DFT results

crystal  system  theory  remark  Eth (thermochemical, 0 K) [eV]
the gas-phase dissociative ionization e⁻ + ZrCl3(NHMe) → ZrCl2(NHMe)⁺ + Cl + 2 e⁻  -  ωB97M-V//ωB97X-D3(BJ)  not checked against measurements  11.93
RuOF2⁺ formation from gas-phase RuO2F2 (e⁻ + RuO2F2 → RuOF2⁺ + O + 2e⁻)  -  ωB97M-V//ωB97X-D3(BJ)  not checked against measurements; unsure, as CCSD(T) disagrees; a ground state's spin is unsure  14.08
MoOClBr⁻ + O dissociation channel of electron attachment to an isolated MoO2ClBr molecule  -  CCSD(T)//ωB97X-D3(BJ)  not checked against measurements; some of this molecule's thresholds have a large triples correction  3.96
NbF4(NH3)⁺ formation from gas-phase NbF5(NH3) (e⁻ + NbF5(NH3) → NbF4(NH3)⁺ + F + 2e⁻)  -  ωB97M-V//ωB97X-D3(BJ)  not checked against measurements  12.61
dissociative electron attachment to gas-phase SnHI2 yielding I⁻ and SnHI  -  r2SCAN-D4//ωB97X-D3(BJ)  not checked against measurements  -1.45
gas-phase dissociative ionization e⁻ + W(vinyl)F5 → WF5⁺ + C2H3 + 2 e⁻  -  B2GP-PLYP-D3(BJ)//ωB97X-D3(BJ)  not checked against measurements  11.50
gas-phase ion-pair formation e⁻ + Sn(CH2SiMe3)Cl3 → SnCl3⁻ + CH2SiMe3⁺ (rearranged) + e⁻  -  B2GP-PLYP-D3(BJ)//ωB97X-D3(BJ)  not checked against measurements  5.37
gas-phase dissociative ionization e⁻ + AlH2Et → AlHEt + H⁺ + 2 e⁻  -  B2GP-PLYP-D3(BJ)//ωB97X-D3(BJ)  not checked against measurements  17.09
gas-phase ion-pair formation e⁻ + Y(OMe) → Y⁺ + OCH3⁻ + e⁻  -  ωB97M-V//ωB97X-D3(BJ)  not checked against measurements; a ground state's spin is unsure; spin-contaminated  9.77
gas-phase ion-pair formation e⁻ + AsH(vinyl) → As(vinyl)⁺ + H⁻ + e⁻  -  B2GP-PLYP-D3(BJ)//ωB97X-D3(BJ)  not checked against measurements  10.50
gas-phase dissociative ionization e⁻ + LaH(NHMe)2 → LaH(NHMe) + NHMe⁺ (rearranged) + 2 e⁻  -  r2SCAN-D4//ωB97X-D3(BJ)  not checked against measurements  9.74
the gas-phase ion-pair formation e⁻ + TiF4(NH3) → TiF4⁻ + NH3⁺ + e⁻  -  ωB97M-V//ωB97X-D3(BJ)  not checked against measurements  9.11
reaction CrO2(NH2)2(g) + e⁻ → CrO(NH2)2⁺(g) + O⁻(g) + e⁻  -  CCSD(T)//ωB97X-D3(BJ)  not checked against measurements; some of this molecule's thresholds have a large triples correction; a structure keeps a stray imaginary mode; spin-contaminated  11.83
dissociative electron attachment to gas-phase SiHF2I yielding H⁻ and SiF2I  -  r2SCAN-D4//ωB97X-D3(BJ)  not checked against measurements  3.07
the gas-phase ion-pair formation e⁻ + GaMe3(C2H4) → GaMe2(C2H4)⁺ + CH3⁻ + e⁻  -  B2GP-PLYP-D3(BJ)//ωB97X-D3(BJ)  not checked against measurements  8.59
the gas-phase ion-pair formation e⁻ + CF3SF5 → SF4CF3⁺ (as loosely held pieces) + F⁻ + e⁻  parent molecule: trifluoromethylsulfur pentafluoride  B2GP-PLYP-D3(BJ)//ωB97X-D3(BJ)  not checked against measurements  7.50
the gas-phase dissociative electron attachment e⁻ + B(allyl)Me2 → B(allyl)Me⁻ + CH3  -  PBE0-D3(BJ)//ωB97X-D3(BJ)  not checked against measurements  2.38
the gas-phase ion-pair formation e⁻ + VO → V⁺ + O⁻ + e⁻  -  r2SCAN-D4//ωB97X-D3(BJ)  not checked against measurements  12.01
the gas-phase dissociative electron attachment e⁻ + InH(OH2) → InH⁻ + H2O  -  ωB97M-V//ωB97X-D3(BJ)  not checked against measurements  0.01
gas-phase dissociative electron attachment e⁻ + TiCpCl2 → TiCpCl + Cl⁻  -  ωB97M-V//ωB97X-D3(BJ)  not checked against measurements  0.78
reaction SiCl3(NH3)(g) + e⁻ → SiCl2(NH3)⁺(g) + Cl⁻(g) + e⁻  -  CCSD(T)//ωB97X-D3(BJ)  not checked against measurements  6.47
gas-phase dissociative electron attachment e⁻ + CH3C≡CH → CH3CC + H⁻  parent molecule: propyne  CCSD(T)//ωB97X-D3(BJ)  not checked against measurements  4.97
the gas-phase dissociative electron attachment e⁻ + SnMe(OMe)2 → Sn(OMe)2⁻ + CH3  -  r2SCAN-D4//ωB97X-D3(BJ)  not checked against measurements  -0.02
gas-phase dissociative ionization e⁻ + InH3(OMe2) → InH3⁺ (as loosely held pieces) + Me2O + 2 e⁻  -  CCSD(T)//ωB97X-D3(BJ)  not checked against measurements  10.23